First-principles data

When O-deficient site (V_O) with added H close to the a-Al₂O₃/a-InGa₃Zn₂O₈ interface (2.6 Å into the amorphous InGa3Zn2O8 from interface 1) is calculated with TASK (remark: one site in one model; one charge is only metastable; the glass itself may hold the carrier; the passivant doesn't stay bonded at the defect; includes a wider rearrangement of the stack; the same calculation in HSE06 missed its lab check), the (+3/+2) charge transition level above the VBM of amorphous InGa₃Zn₂O₈ is 3.10 eV.
We ran r²SCAN on O vacancy near the amorphous HfO₂/amorphous InGa₃Zn₂O₈ interface (1.7 Å into the amorphous InGa3Zn2O8 from interface 2, at a site bonded to 2 Ga + 1 In + 1 Zn) (remark: one site in one model; a metastable level in HSE06; the glass itself may hold the carrier; includes a wider rearrangement of the stack; not converged with the cell's size; the same calculation in HSE06 missed its lab check) and found that its (+1/0) charge transition level above the VBM of amorphous InGa₃Zn₂O₈ is 1.31 eV.